{"formula": "intermetallic Mn3FeCo4", "sg": "P4/mmm", "xc": "r²SCAN", "Fe–Co nearest-neighbor distance [Å]": 2.44, "Mn–Co nearest-neighbor distance [Å]": 2.46}
{"formula": "Rb3AuTe (rubidium gold telluride)", "sg": "P2_1/m", "xc": "r2SCAN+rVV10", "nearest-neighbour Au–Au distance [Å]": 2.84, "Rb–Au nearest-neighbor distance [Å]": 3.32, "Rb–Te nearest-neighbor distance [Å]": 3.57}
{"formula": "CsBaBiI6 (cesium barium bismuth iodide)", "sg": "P312", "xc": "r2SCAN+rVV10", "Bi–I nearest-neighbor distance [Å]": 3.09, "Ba–I nearest-neighbor distance [Å]": 3.43, "Cs–I nearest-neighbor distance [Å]": 3.77}
{"formula": "K3AmSb2O6", "sg": "P-3m1", "xc": "r²SCAN", "Sb–O nearest-neighbor distance [Å]": 1.94, "Am–O nearest-neighbor distance [Å]": 2.33, "K–O nearest-neighbor distance [Å]": 2.87}
{"formula": "Zn3Cr3O8", "sg": "R-3m", "xc": "r2SCAN+U", "Cr–O nearest-neighbor distance [Å]": 1.96, "Zn–O nearest-neighbor distance [Å]": 1.96}
{"formula": "MgCd2NpO6", "sg": "P21/c", "xc": "r²SCAN", "Np–O nearest-neighbor distance [Å]": 2.05, "Mg–O nearest-neighbor distance [Å]": 2.08, "Cd–O nearest-neighbor distance [Å]": 2.25}
{"formula": "potassium germyl", "sg": "Pnma", "xc": "r²SCAN", "Ge–H nearest-neighbor distance [Å]": 1.59, "K–H nearest-neighbor distance [Å]": 2.80}
{"formula": "KYbS2 (potassium ytterbium sulfide)", "sg": "R-3m", "xc": "r²SCAN", "Yb–S nearest-neighbor distance [Å]": 2.73, "K–S nearest-neighbor distance [Å]": 3.19}
{"formula": "SrCaCe2As4", "sg": "P2/m", "xc": "r2SCAN+rVV10", "Ce–As nearest-neighbor distance [Å]": 2.91, "Ca–As nearest-neighbor distance [Å]": 3.09, "Sr–As nearest-neighbor distance [Å]": 3.12}
{"formula": "Pd4ZnAl", "sg": "Pnma", "xc": "r²SCAN", "Pd–Al nearest-neighbor distance [Å]": 2.50, "Pd–Zn nearest-neighbor distance [Å]": 2.62}
{"formula": "CuCrO3", "sg": "C2/m", "xc": "r2SCAN+U", "Cr–O nearest-neighbor distance [Å]": 1.87, "Cu–O nearest-neighbor distance [Å]": 1.89}
{"formula": "intermetallic Ti5Mn4Al", "sg": "P4/mmm", "xc": "r²SCAN", "Ti–Mn nearest-neighbor distance [Å]": 2.52, "Ti–Al nearest-neighbor distance [Å]": 2.77}
{"formula": "TeOF2", "sg": "Pnna", "xc": "r2SCAN+rVV10", "Te–O nearest-neighbor distance [Å]": 1.93, "Te–F nearest-neighbor distance [Å]": 2.01}
{"formula": "intermetallic Ca4AuInPb2", "sg": "R-3m", "xc": "r²SCAN", "Ca–Au nearest-neighbor distance [Å]": 3.14, "Ca–Pb nearest-neighbor distance [Å]": 3.23, "Ca–In nearest-neighbor distance [Å]": 3.37}
{"formula": "RbCuCrF6 (rubidium copper chromium fluoride)", "sg": "C2", "xc": "r2SCAN+U", "Cu–F nearest-neighbor distance [Å]": 1.87, "Cr–F nearest-neighbor distance [Å]": 1.90, "Rb–F nearest-neighbor distance [Å]": 2.87}
{"formula": "C2H3N5O2", "sg": "P21/c", "xc": "r2SCAN+rVV10", "C–H nearest-neighbor distance [Å]": 1.08, "O–N nearest-neighbor distance [Å]": 1.22, "nearest-neighbour N–N distance [Å]": 1.31, "C–N nearest-neighbor distance [Å]": 1.32}
{"formula": "Cd2PdCl8 (cadmium palladium chloride)", "sg": "C2/m", "xc": "r2SCAN+rVV10", "Pd–Cl nearest-neighbor distance [Å]": 2.33, "Cd–Cl nearest-neighbor distance [Å]": 2.42}
{"formula": "intermetallic MgAg2Zn9", "sg": "P6/mmm", "xc": "r²SCAN", "Ag–Zn nearest-neighbor distance [Å]": 2.51, "nearest-neighbour Zn–Zn distance [Å]": 2.62, "nearest-neighbour Mg–Mg distance [Å]": 2.85}
{"formula": "intermetallic CoRh9Ir2", "sg": "P4/mmm", "xc": "r²SCAN", "Co–Rh nearest-neighbor distance [Å]": 2.65, "nearest-neighbour Rh–Rh distance [Å]": 2.65, "Rh–Ir nearest-neighbor distance [Å]": 2.68}
{"formula": "MoW4Mg5Sr10O30", "sg": "P-1", "xc": "r²SCAN", "Mo–O nearest-neighbor distance [Å]": 1.91, "W–O nearest-neighbor distance [Å]": 1.92, "Mg–O nearest-neighbor distance [Å]": 2.06, "Sr–O nearest-neighbor distance [Å]": 2.58}
{"formula": "intermetallic SrPdGa4", "sg": "Cmcm", "xc": "r²SCAN", "Pd–Ga nearest-neighbor distance [Å]": 2.46, "nearest-neighbour Ga–Ga distance [Å]": 2.63, "Sr–Ga nearest-neighbor distance [Å]": 3.03}
{"formula": "EuGdV2O8 (europium gadolinium vanadium oxide)", "sg": "I-4m2", "xc": "r²SCAN", "V–O nearest-neighbor distance [Å]": 1.71, "Eu–O nearest-neighbor distance [Å]": 2.35, "Gd–O nearest-neighbor distance [Å]": 2.35}
{"formula": "K3Pd3As2 (potassium palladium arsenide)", "sg": "R-3m", "xc": "r2SCAN+rVV10", "Pd–As nearest-neighbor distance [Å]": 2.45, "K–As nearest-neighbor distance [Å]": 3.29}
{"formula": "C11H11N3O3", "sg": "P2_1", "xc": "r2SCAN+rVV10", "H–N nearest-neighbor distance [Å]": 1.01, "C–H nearest-neighbor distance [Å]": 1.08, "H–O nearest-neighbor distance [Å]": 1.13, "O–N nearest-neighbor distance [Å]": 1.23, "C–O nearest-neighbor distance [Å]": 1.31, "C–N nearest-neighbor distance [Å]": 1.33}